Computed values

r2SCAN+rVV10 gives ZnSe(110) grown on SrMoO4(001), coincidence cell 2 an ideal work of separation (W_sep) of 0.465 J m⁻², a shortest distance across the interface of 2.12 Å and an interfacial dipole of 0.798 eV.
r2SCAN+rVV10 predicts that Fm-3m ZrB12(110) on P63/mmc Mg(10-10), fit 2 has an ideal work of separation (W_sep) of 2.53 J m⁻², a shortest distance across the interface of 2.25 Å and a Φ(ZrB12) − Φ(Mg) of 1.57 eV.
r2SCAN+rVV10 predicts that Pm-3m SrTiO3(110) on Cmcm Sr2Ta2O7(010) has an ideal work of separation (W_sep) of 1.09 J m⁻², a shortest distance across the interface of 2.38 Å and an interfacial dipole of 0.261 eV.
r2SCAN+rVV10 predicts that Nb(110) grown on trigonal GeO2(10-10) (remark: this method failed a lab check: work of separation) has an ideal work of separation (W_sep) of 3.64 J m⁻².
r2SCAN+rVV10 predicts that Pnma Sr2Si(001) on Fm-3m KH(100) has an ideal work of separation (W_sep) of 0.374 J m⁻², a shortest distance across the interface of 2.61 Å and an interfacial dipole of 1.90 eV.
r2SCAN+rVV10 predicts that R3m Ga3PO7(11-20) on P42/mnm MgSb2O6(001) has an ideal work of separation (W_sep) of 2.24 J m⁻², a shortest distance across the interface of 1.84 Å and an interfacial dipole of -0.232 eV.
r2SCAN+rVV10 gives Fddd RuGa2(010) on Pnma BaBr2(001) an ideal work of separation (W_sep) of 0.685 J m⁻², a shortest distance across the interface of 2.63 Å and an interfacial dipole of 1.19 eV.
r2SCAN+rVV10 predicts that CuAlSe2(110) grown on trigonal Si3N4(10-10) has an ideal work of separation (W_sep) of 1.54 J m⁻², a shortest distance across the interface of 1.78 Å and an interfacial dipole of 0.0239 eV.
r2SCAN+rVV10 predicts that GaSe(0001) (P63/mmc) grown on Ta3N5(001) has an ideal work of separation (W_sep) of 0.425 J m⁻², a shortest distance across the interface of 2.98 Å and an interfacial dipole of -0.493 eV.
r2SCAN+rVV10 predicts that Cu2SnTe3(010) grown on Mo5Si3(101), coincidence cell 3 has an ideal work of separation (W_sep) of 2.15 J m⁻², a shortest distance across the interface of 2.32 Å and a Φ(Cu2SnTe3) − Φ(Mo5Si3) of 0.178 eV.
r2SCAN+rVV10 gives a film of Bi(0001) on SrSnO3(001) (remark: this method failed a lab check: a work of adhesion's change between two substrates) a separation work of 0.520 J m⁻², a work of adhesion (lesser of the work of separation and twice the metal surface energy) of 0.517 J m⁻² and a Young's contact angle of 48.6 deg.
r2SCAN+rVV10 gives Fm-3m Pt(111) on Fd-3m YNi2(111), fit 2 an ideal work of separation (W_sep) of 5.44 J m⁻², a shortest distance across the interface of 2.61 Å and a Φ(Pt) − Φ(YNi2) of 2.45 eV.
r2SCAN+rVV10 predicts that P63/mcm Zr5Al3C(10-10) on Pm-3m LaSn3(110) has an ideal work of separation (W_sep) of 2.52 J m⁻², a shortest distance across the interface of 2.73 Å and a Φ(Zr5Al3C) − Φ(LaSn3) of 0.396 eV.
r2SCAN+rVV10 predicts that SrSe(100) grown on DyNiSb(100) has an ideal work of separation (W_sep) of 1.47 J m⁻², a shortest distance across the interface of 2.65 Å and an interfacial dipole of -1.46 eV.
r2SCAN+rVV10 gives GeS(100) grown on ZnTe(110) an ideal work of separation (W_sep) of 0.254 J m⁻², a shortest distance across the interface of 3.50 Å and an interfacial dipole of 0.0896 eV.
r2SCAN+rVV10 predicts that Fm-3m SrF2(110) on P63/mmc MoSe2(0001) has an ideal work of separation (W_sep) of 0.292 J m⁻², a shortest distance across the interface of 3.25 Å and an interfacial dipole of -0.0949 eV.
r2SCAN+rVV10 gives Fm-3m VN(100) on Immm CsS(011), fit 2 (remark: this method failed a lab check: work of separation) an ideal work of separation (W_sep) of 0.361 J m⁻².
r2SCAN+rVV10 predicts that LaNbO4(110) grown on MgSb2O6(001) has an ideal work of separation (W_sep) of 1.57 J m⁻², a shortest distance across the interface of 1.94 Å and an interfacial dipole of -2.21 eV.
r2SCAN+rVV10 predicts that Pt(100) grown on Ni3P(110) has an ideal work of separation (W_sep) of 3.54 J m⁻², a shortest distance across the interface of 2.29 Å and a Φ(Pt) − Φ(Ni3P) of 0.896 eV.
r2SCAN+rVV10 predicts that LaS(100) grown on Bi2SiO5(110) (remark: this method failed a lab check: work of separation) has an ideal work of separation (W_sep) of 2.10 J m⁻².
r2SCAN+rVV10 gives CaMg2Sb2(10-11) grown on TiO2(101) (P42/mnm), coincidence cell 4 an ideal work of separation (W_sep) of 1.01 J m⁻², a shortest distance across the interface of 2.01 Å and an interfacial dipole of -0.839 eV.
r2SCAN+rVV10 predicts that BaO(100) grown on Ba2CaWO6(110) has an ideal work of separation (W_sep) of 0.969 J m⁻², a shortest distance across the interface of 1.89 Å and an interfacial dipole of -1.36 eV.
r2SCAN+rVV10 predicts that a film of Co(0001) on Y2Si2O7(110) (remark: this method failed a lab check: a work of adhesion's change between two substrates) has a separation work of 1.10 J m⁻², a work of adhesion (lesser of the work of separation and twice the metal surface energy) of 1.10 J m⁻² and a Young's contact angle of 125 deg.
r2SCAN+rVV10 gives MoSi2(101) grown on AlF3(0001) (remark: this method failed a lab check: work of separation) an ideal work of separation (W_sep) of 0.554 J m⁻².
r2SCAN+rVV10 gives Sc2S3(001) grown on CaMg2N2(0001) an ideal work of separation (W_sep) of 1.22 J m⁻², a shortest distance across the interface of 2.05 Å and an interfacial dipole of 1.80 eV.
r2SCAN+rVV10 gives WSi2(001) grown on RuAl(100) an ideal work of separation (W_sep) of 6.16 J m⁻², a shortest distance across the interface of 2.22 Å and a Φ(WSi2) − Φ(RuAl) of 0.247 eV.
r2SCAN+rVV10 predicts that LaPd3(111) grown on InSe(0001) (P63/mmc) (remark: this method failed a lab check: work of separation) has an ideal work of separation (W_sep) of 1.11 J m⁻².
r2SCAN+rVV10 gives Sn(110) grown on ZrSi(111) an ideal work of separation (W_sep) of 1.77 J m⁻², a shortest distance across the interface of 2.85 Å and a Φ(Sn) − Φ(ZrSi) of 0.353 eV.
r2SCAN+rVV10 gives Y2SiO5(20-1) grown on Ca3SiO(100) an ideal work of separation (W_sep) of 1.19 J m⁻², a shortest distance across the interface of 2.27 Å and an interfacial dipole of -0.181 eV.
r2SCAN+rVV10 gives MoO3(100) grown on AlInP2(100) [zincblende (110)] an ideal work of separation (W_sep) of 0.840 J m⁻², a shortest distance across the interface of 1.67 Å and an interfacial dipole of 0.969 eV.
r2SCAN+rVV10 predicts that KNiF3(100) grown on BaSnO3(100) has an ideal work of separation (W_sep) of 2.36 J m⁻², a shortest distance across the interface of 1.94 Å and an interfacial dipole of 1.57 eV.
r2SCAN+rVV10 predicts that NdSe(100) grown on HoS(100) has an ideal work of separation (W_sep) of 0.737 J m⁻², a shortest distance across the interface of 2.96 Å and a Φ(NdSe) − Φ(HoS) of 0.241 eV.